Computed values

| Crystal | Symmetry | Method | Compression modulus [GPa] |
|---|---|---|---|
| C3H8Cl5N2NaO2Os | P-1 | r2SCAN+rVV10 | 17 |
| Ni3Mg2P | R-3m | DFT (r2SCAN) | 144 |